DFT results

We ran DFT-HSE06 on Si hopping along Si²⁺-O-Si²⁺ at a Si(001)/SiO2 interface, model A (across 10: Si-O-Si 139°) and found that its formation energy relative to the atom in crystalline Si is 3.21 eV, its energy change in the hop is -0.104 eV and its migration barrier is 1.08 eV.
We ran DFT-HSE06 on C hopping along O-Si⁴⁺-O in amorphous SiO2, model A (around 5: Si-O-Si 119° and 156°) and found that its formation energy relative to the atom in crystalline Si is 3.92 eV and its energy change in the hop is 0.561 eV.